1. C₂H₂AgN₇O₄ [#19]: r2SCAN+rVV10 E_exf 23.9 meV/Å^2, energy per atom required to isolate a layer from the bulk 35 meV/atom, monolayer IP 6.00 eV, monolayer electron affinity 3.07 eV
2. NiPtTe₄ [#10]: r2SCAN+rVV10 E_exf 32.4 meV/Å^2, energy per atom required to isolate a layer from the bulk 146 meV/atom, monolayer work function 4.58 eV, layer thickness between outermost atomic planes 2.79 Å, center-to-center distance between adjacent layers in the bulk 5.28 Å
3. NbVS₄ [#6]: r2SCAN+rVV10 E_exf 22.2 meV/Å^2, energy per atom required to isolate a layer from the bulk 68 meV/atom, monolayer IP 6.54 eV, monolayer electron affinity 5.91 eV
4. Mn₂PS₆ [#162]: r2SCAN+rVV10 E_exf 19.6 meV/Å^2, energy per atom required to isolate a layer from the bulk 62 meV/atom, interlayer binding energy for an energetically more favourable stacking 19.9 meV/Å^2, monolayer IP 5.48 eV
5. SiP₂Se₆ [#146]: r2SCAN+rVV10 E_exf 17.3 meV/Å^2, energy per atom required to isolate a layer from the bulk 64 meV/atom, monolayer IP 6.01 eV, monolayer electron affinity 4.37 eV
6. BiIn₂AlSe₆ [#15]: r2SCAN+rVV10 E_exf 15.9 meV/Å^2, energy per atom required to isolate a layer from the bulk 77 meV/atom, E_exf (unrelaxed layer) 23.7 meV/Å^2
7. MgHgCl4 [C2/m]: r2SCAN+rVV10 E_exf 11.8 meV/Å^2, energy per atom required to isolate a layer from the bulk 48 meV/atom, monolayer IP 7.91 eV, monolayer electron affinity 4.74 eV
8. CoSeO3·H2O [P21/c]: r2SCAN+U+rVV10 E_exf 15.8 meV/Å^2, energy per atom required to isolate a layer from the bulk 27 meV/atom, monolayer IP 5.83 eV, monolayer electron affinity 2.27 eV